Computed values

[SevenNet-l3i5 (machine-learned potential)] BiAl10InBa10 in Pmm2, orthorhombic: cell volume per atom = 33.1 Å³/atom
[EAM (force field)] Cu4Ag2Ni in I4mm, tetragonal, -4.5% biaxial strain in the (001) plane, other dimensions held (remark: doubtful: it relaxed to a cell whose proportions differ from the given one's by over 8%): energy relative to the unstrained structure = 38.70 meV atom⁻¹, mean in-plane stress (negative in compression) = -11.07 GPa
[PET-OMat-S (machine-learned potential)] ordered W0.5Mo0.5O3 in Cmmm, orthorhombic: isotropic shear modulus μ (Hill approximation) = 105.5 GPa, isotropic Young's modulus in the Voigt–Reuss–Hill (VRH) scheme = 259.8 GPa, Poisson's ratio (Hill) = 0.231, longitudinal wave speed cL in a polycrystal = 7.721 km s⁻¹, transverse sound velocity vt of the polycrystalline aggregate = 4.565 km s⁻¹, Debye temperature derived from elastic moduli = 605.1 K
[GGA-PBEsol] Mg3CdSnSiO8 in R3m: lattice parameter along the a axis = 6.063 Å, cell parameter along the c axis = 14.62 Å, crystallographic density Dx = 4.927 g/cm3, ⟨dNN⟩ = 1.890 Å
[PET-MAD-S 1.6 (machine-learned potential)] Zn3Cd3Se2Te4 in P3m1, trigonal: formation energy from the elements = -0.63 eV atom⁻¹
[r²SCAN+D3(BJ)-ATM+SOC] Ti3S5Se in P3m1 (remark: doubtful: it includes the strain energy of another functional's geometry): formation energy from the elements = -1.53 eV atom⁻¹
[revPBE] NiSi in P213, cubic, on the lattice of RuSi: electronic DOS in a window of about ±0.2 eV centered on the Fermi energy = 0.412 states/eV per atom
[RPBE] TiSSe, isolated sheet, +3% uniaxial strain in its plane, at right angles to a shortest lattice vector: electronic DOS in a window of about ±0.2 eV centered on the Fermi energy = 0.157 states/eV per atom, energy relative to the unstrained structure = 5.070 meV atom⁻¹, uniaxial stress (tension positive) = 1.756 N/m
[MACE-MPA-0 (machine-learned potential)] PtNiAl3 in P3m1: cell volume per atom = 15.1 Å³/atom
[GGA-PBEsol] WZ AlAs: bulk modulus K = 72 GPa; vs lab value: AlAs (zincblende, F-43m): bulk modulus 77 GPa
[HSEsol] NbRuO4 in Cmmm, orthorhombic, +1.6% uniaxial strain along [100], other dimensions held: calculated E_gap = 0.00 eV
[GGA-PBE] ordered Mg0.5Zn0.5O in R-3m, rhombohedral, -0.5% biaxial strain in the (0001) plane: cell volume per atom = 9.9 Å³/atom